[RPBE on r2SCAN geometries] MoC (P-6m2), chromium diffusion by exchange with a vacancy, substitutional on the Mo site, paired with V_Mo: transition-state chromium magnetic moment = 0.34 μB
[RPBE on r2SCAN geometries] TiSi2 (Fddd), chromium-on-silicon substitution: local magnetic moment on Cr = 1.90 μB